| Formula | Space group | System | Functional | Remark | Result |
|---|---|---|---|---|---|
| Mo3ReS8 | Imm2 | +2% biaxial strain in the (010) plane | r²SCAN+D3(BJ) | - | density of states within about 0.4 eV of the Fermi level 0.311 states/eV per atom; energy relative to the unstrained cell 8.619 meV/atom; mean in-plane stress, positive in tension 3.891 GPa |
| Sb4P3I3 | No. 6 | under an applied pressure of 1 GPa | GGA-PBEsol | doubtful | density of states within about 0.4 eV of the Fermi level 0.255 states/eV per atom |
| PtGe2 | Cmce | on the lattice of NiGe2 | r2SCAN meta-GGA | - | density of states within about 0.4 eV of the Fermi level 0.261 states/eV per atom |
| Ta2C (ditantalum carbide) | No. 227 | - | GGA-PBEsol | - | density of states within about 0.4 eV of the Fermi level 0.655 states/eV per atom |